Sc6OsCu5 in Immm by r²SCAN → D_calc 6.37 g/cm3, ΔE vs. competing phases 2 meV atom⁻¹, atomization energy per atom 4.63 eV atom⁻¹, density of states at the Fermi energy 0.67 per eV per atom
Ga2Ti2O7 in C2/m by HSE → computed direct gap E_g^dir 4.19 eV